## Nb3Au/a-HfSiO4 interface
r2SCAN meta-GGA results
remark: a learned potential made the glass
work function of the separated electrode: 4.174 eV
unrelaxed W_sep: 1.117 J m⁻²

## LaSi2/InP(001) contact
r2SCAN meta-GGA results
interfacial energy γ: -0.54 J m⁻²

## In0.625Ga0.375P0.5Sb0.5/In0.8125Ga0.1875P0.6875Sb0.3125 heterojunction, strained to GaSb (110)
HSE06 with spin–orbit coupling results
valence band offset ΔEv (positive if lower in the second layer): 0.094 eV
calculated bandgap of the first layer: 0.552 eV

## monoclinic Ga2O3(100) covered by monoclinic Li3TaO4(001)
r2SCAN+rVV10 results
ideal work of separation: 1.80 J m⁻²
shortest interatomic distance across the interface: 1.94 Å
interfacial dipole shift: -0.38 eV

## orthorhombic Y3Ge5(010)/hexagonal MgTe(11-20)
r2SCAN+rVV10 with HSE06 band edges results
remark: this method failed a lab check: a barrier's change between two metals on one substrate
Schottky barrier Φn: 1.41 eV
Schottky barrier Φp: 1.70 eV

## tetragonal ZrO2(100)/cubic Dy2O3(110) interface
r2SCAN+rVV10 with HSE06 band edges results
remark: 4f levels left out
valence band offset ΔEv (positive if lower in the substrate): 0.06 eV
conduction band offset ΔEc (positive if lower in the substrate): 0.26 eV

## cubic TmIn3(100)/orthorhombic ZnO2H2(101)
r2SCAN+rVV10 with HSE06 band edges results
remark: this method failed a lab check: a barrier's change between two metals on one substrate; 4f levels left out
Schottky barrier Φn: 0.56 eV
Schottky barrier Φp: 4.37 eV

## tetragonal AlInAs2(100) [zincblende (110)] covered by orthorhombic SnS(100)
r2SCAN+rVV10 results
ideal work of separation: 0.46 J m⁻²
shortest interatomic distance across the interface: 2.26 Å
interfacial dipole shift: -0.88 eV

## a-Ge2Y2O7 gate dielectric on 4H-SiC
r2SCAN with hybrid band edges results
remark: a learned potential made the glass
valence-edge offset (barrier for holes from the semiconductor into the insulator): 2.686 eV

## cubic Pd(110) covered by cubic La2Zr2O7(110)
r2SCAN+rVV10 results
remark: this method missed its lab check
static relative permittivity of the film normal to the interface: 28.0

## cubic ZnTe(110) covered by hexagonal PtSb(10-11)
r2SCAN+rVV10 results
shortest interatomic distance across the interface: 2.49 Å
interfacial dipole shift: 0.40 eV

## crystalline RuTa/a-Al2O3 interface, with 2 interfacial O atoms per nm²
r2SCAN meta-GGA results
remark: a learned potential made the glass
work function of the separated electrode: 4.673 eV
unrelaxed W_sep: 2.782 J m⁻²